First-principles data

formula & space group & method & remark & Cu2CdSiSe2Te2–Ag2CdSiSe2Te2 mixing energy (C2 endmembers as reference) [meV per atom] \\
\hline
triclinic CuAgCdSiSe2Te2 & P1, No. 1 & WC & doubtful: it includes the strain energy of another functional's geometry & -0.173 \\